Calculated properties

4H-SiC(0001), with one OH on each top Si atom, ordered monolayer of the aminosilane C8H21NSi (O-H* + R-SiMe2(NMe2) → O-SiMe2R* + HNMe2, R = butyl), molecular coverage 3.05 nm⁻², 1 per periodic cell by rev-vdW-DF2 (remark: this kind of calculation missed its lab check; on the hexagonally stacked one of this polytype's two terraces; such tilts were far too large; the reference surface relaxed to a lower form) → angle between the chain axis and the surface normal 20 degrees
bare Re(0001), ordered monolayer of the amine C10H6F17N (R-NH2 → RNH2*, R = 1H,1H,2H,2H-perfluorodecyl), 2.54 molecules per nm², 1 per cell by rev-vdW-DF2 (remark: this kind of calculation missed its lab check; such tilts were far too large) → angle between the chain axis and the surface normal 52 degrees
uncovered (110) surface of SnO2 with the rutile structure, ordered monolayer of the carboxylic acid C13H26O2 (R-COOH → RCOO* + H*, R = dodecyl, H* on a surface anion), molecular coverage 2.33 nm⁻², 1 per periodic cell by rev-vdW-DF2 (remark: this kind of calculation missed its lab check; sensitive to the slab's thickness; such tilts were far too large) → angle between the chain axis and the surface normal 67 degrees
bare Ir(111) surface, ordered monolayer of the carboxylic acid C12H22O2 (R-COOH → RCOO* + ½ H2, R = undec-10-enyl), molecular coverage 5.24 nm⁻², 1 per periodic cell by rev-vdW-DF2 (remark: this kind of calculation missed its lab check; such tilts were far too large) → angle between the chain axis and the surface normal 25 degrees
bare Ni(111) surface, ordered monolayer of the phosphonic acid C11H25O4P (R-PO(OH)2 → RPO3H* + ½ H2, R = 11-hydroxyundecyl), molecular coverage 3.21 nm⁻², 1 per periodic cell by rev-vdW-DF2 (remark: this kind of calculation missed its lab check; such tilts were far too large) → angle between the chain axis and the surface normal 57 degrees
bare Ti(0001) surface, ordered monolayer of the amine C10H6F17N (R-NH2 → RNH2*, R = 1H,1H,2H,2H-perfluorodecyl), molecular coverage 2.69 nm⁻², 1 per periodic cell by rev-vdW-DF2 (remark: this kind of calculation missed its lab check; r2SCAN+rVV10's magnetism here may be an artefact; such tilts were far too large; without spin, though the layer may be magnetic) → angle between the chain axis and the surface normal 51 degrees
bare Au(111) surface, ordered monolayer of the phosphonic acid C11H25O3P (R-PO(OH)2 → RPO3H* + ½ H2, R = undecyl), molecular coverage 4.58 nm⁻², 1 per periodic cell by rev-vdW-DF2 (remark: this kind of calculation missed its lab check; such tilts were far too large; without the herringbone reconstruction) → angle between the chain axis and the surface normal 38 degrees